DFT results

Within r2SCAN, interstitial N (N_i) in monoclinic CoGe is found to have a binding energy for single-N insertion of -1.02 eV, a change in cell volume induced by one extra nitrogen atom of 10.3 Å³ and a total magnetic moment of the cell with one extra N atom relative to the pristine cell of 2.16 Bohr magnetons. Interstitial N in Sc2Ti2N3 (C2/m) was studied in r2SCAN, where its binding energy for single-N insertion equals 3.24 eV, its change in cell volume induced by one extra nitrogen atom equals -2.4 Å³ and its total magnetic moment of the cell with one extra N atom relative to the pristine cell equals 0.00 Bohr magnetons. Within r2SCAN, interstitial N (N_i) in monoclinic tridymite (SiO2) (Cc, #9) (remark: with one O atom pushed out of its site, with the framework broken) is found to have a binding energy for single-N insertion of -4.18 eV. Interstitial N (N_i) in tetragonal ScRhAl5 (P4/mmm, #123) was studied in r2SCAN, where its binding energy for single-N insertion equals 1.04 eV, its change in cell volume induced by one extra nitrogen atom equals 3.5 Å³ and its total magnetic moment of the cell with one extra N atom relative to the pristine cell equals 0.00 Bohr magnetons. Within r2SCAN, interstitial N (N_i) in tetragonal ScPdPt6 (P4/mmm, #123) is found to have a binding energy for single-N insertion of -1.99 eV, a change in cell volume induced by one extra nitrogen atom of 12.5 Å³ and a total magnetic moment of the cell with one extra N atom relative to the pristine cell of 0.00 Bohr magnetons. Interstitial N (N_i) in tetragonal Ti4Ga2AlGe5 (I-4m2, #119) was studied in r2SCAN, where its binding energy for single-N insertion equals 0.78 eV, its change in cell volume induced by one extra nitrogen atom equals 8.1 Å³ and its total magnetic moment of the cell with one extra N atom relative to the pristine cell equals 0.00 Bohr magnetons. Interstitial N in Y4CoGa12 (Im-3m) was studied in r2SCAN, where its binding energy for single-N insertion equals -0.52 eV, its change in cell volume induced by one extra nitrogen atom equals 10.2 Å³ and its total magnetic moment of the cell with one extra N atom relative to the pristine cell equals 0.00 Bohr magnetons. Interstitial N (N_i) in C49 TiSi2 was studied in r2SCAN, where its binding energy for single-N insertion equals -1.08 eV, its change in cell volume induced by one extra nitrogen atom equals 9.5 Å³ and its total magnetic moment of the cell with one extra N atom relative to the pristine cell equals 0.00 Bohr magnetons. Interstitial N (N_i) in hexagonal Mn3Fe2Ge3 (P6_3/mcm, #193) was studied in r2SCAN, where its binding energy for single-N insertion equals 0.25 eV, its change in cell volume induced by one extra nitrogen atom equals -2.2 Å³ and its total magnetic moment of the cell with one extra N atom relative to the pristine cell equals -2.25 Bohr magnetons. Within r2SCAN, the N self-interstitial (N_i) in monoclinic Sc3MoN4 (P2/c, #13) is found to have a binding energy for single-N insertion of -3.06 eV, a change in cell volume induced by one extra nitrogen atom of 11.1 Å³ and a total magnetic moment of the cell with one extra N atom relative to the pristine cell of 1 Bohr magnetons. Within r2SCAN, interstitial N (N_i) in rhombohedral BaSrO2 (R-3m, #166) is found to have a binding energy for single-N insertion of -3.19 eV, a change in cell volume induced by one extra nitrogen atom of 15.3 Å³ and a total magnetic moment of the cell with one extra N atom relative to the pristine cell of 1 Bohr magnetons. Within r2SCAN, interstitial N in Pr2Zn6Si3 (P-62m) (remark: 4f moments left out) is found to have a binding energy for single-N insertion of -0.31 eV, a change in cell volume induced by one extra nitrogen atom of 10.4 Å³ and a total magnetic moment of the cell with one extra N atom relative to the pristine cell of 0.00 Bohr magnetons. Interstitial N in Co4Ni15Ge (P4/mmm) was studied in r2SCAN, where its binding energy for single-N insertion equals -0.91 eV, its change in cell volume induced by one extra nitrogen atom equals 6.9 Å³ and its total magnetic moment of the cell with one extra N atom relative to the pristine cell equals -2.06 Bohr magnetons. Within r2SCAN, the N self-interstitial (N_i) in cubic Zr6In2N (Fm-3m, #225) is found to have a binding energy for single-N insertion of 4.59 eV, a change in cell volume induced by one extra nitrogen atom of 1.2 Å³ and a total magnetic moment of the cell with one extra N atom relative to the pristine cell of -5.91 Bohr magnetons. Interstitial N in Ta2NbC2 (C2/c) was studied in r2SCAN, where its binding energy for single-N insertion equals 2.23 eV, its change in cell volume induced by one extra nitrogen atom equals 1.2 Å³ and its total magnetic moment of the cell with one extra N atom relative to the pristine cell equals 0.00 Bohr magnetons. Within r2SCAN, the N self-interstitial (N_i) in rhombohedral Hf5N4 (R-3m, #166) is found to have a binding energy for single-N insertion of 4.21 eV, a change in cell volume induced by one extra nitrogen atom of 0.0 Å³ and a total magnetic moment of the cell with one extra N atom relative to the pristine cell of 0.00 Bohr magnetons.